First-principles data

Compound & Space group & System & Functional & Remark & E$_{surf}$ [J/m²] \\
\hline
ordered In$_{0.75}$Ga$_{0.25}$Sb & P-43m, cubic & (321)-oriented surface & r2SCAN+rVV10 & - & 0.5 \\
LaNa$_3$O$_3$ & Pm-3m, cubic & (310)-oriented surface & r2SCAN & - & 0.7 \\
GaScZn$_3$O$_6$ & R3m, rhombohedral & (01-12)-oriented surface & r2SCAN & may be polar & 1.4 \\
Sn$_6$CsTe$_8$ & P-3, trigonal & (2-1-11)-oriented surface & r2SCAN+rVV10 & perhaps lowered by a distortion & 0.3 \\
Al$_{10}$Ru$_2$Th & Cmcm, orthorhombic & (100)-oriented surface & r2SCAN & - & 1.4 \\
AgCuAl2Se4 & I-42m & (105) surface & r2SCAN & - & 0.4 \\
BiNaGeTe$_3$ & P3m1, trigonal & (10-12)-oriented surface & r2SCAN+rVV10 & - & 0.3 \\
Mn4FeGe3 & P-31m & (2-1-12) surface & r2SCAN & - & 1.3 \\
clinopyroxene MnCaGe$_2$O$_6$ & - & (22-1)-oriented surface & r2SCAN+U & - & 0.9 \\
FeNb$_2$B$_2$ & P4/mbm, tetragonal & (310)-oriented surface & r2SCAN & - & 3.2 \\
CaBa$_2$Ge$_2$N$_2$ & P2$_1$/m, monoclinic & (101)-oriented surface & r2SCAN & - & 0.7 \\
orthorhombic ZrSrO$_3$ & Pnma, orthorhombic & (001)-oriented surface & r2SCAN & - & 1.3 \\
Cu2ZnSnTe2Se2 & P1 & (320) surface & r2SCAN+rVV10 & may be polar & 0.6 \\
Sc$_3$GeSe$_2$ & Immm, orthorhombic & (105)-oriented surface & r2SCAN & - & 0.7 \\
In7GaAs8 & F-43m & (331) surface & r2SCAN+rVV10 & may be polar & 0.9 \\
Re$_2$SrBa$_3$O$_9$ & P-3m1, trigonal & (0001)-oriented surface & r2SCAN & - & 1.0 \\
GaFe$_{14}$Mn & Cmmm, orthorhombic & (001)-oriented surface & r2SCAN & - & 2.1 \\
MgSc2Te4 & Fd-3m & (310) surface & r2SCAN & - & 0.5 \\
Zr3Ru & I-42m & (321) surface & r2SCAN & - & 1.8 \\
Nb$_2$Ta$_6$Ti & P-3m1, trigonal & (01-12)-oriented surface & r2SCAN & - & 2.6 \\
Cd$_4$Er & Imma, orthorhombic & (105)-oriented surface & r2SCAN & - & 0.8 \\
Ti$_6$ON & P-31c, trigonal & (10-10)-oriented surface & r2SCAN & - & 2.1 \\
Hg4TeSeS2 (001) & I-42m, #121 & - & r2SCAN+rVV10 & - & 0.2 \\
Sc$_4$LiSe$_5$S & C2/m, monoclinic & (20-1)-oriented surface & r2SCAN & - & 0.5 \\